Calculated properties

Crystal & System & Functional & Remark & Relative energy (polar phase set to zero) [meV per 8-atom cell] \\
\hline
monolayer NbOCl$_{2}$ in the NbOI$_{2}$ structure & at +1% biaxial strain, in a form with the cell's two metals shifted opposite ways, on the polar form's lattice & r2SCAN+rVV10 & not checked against measurements & 11.78 \\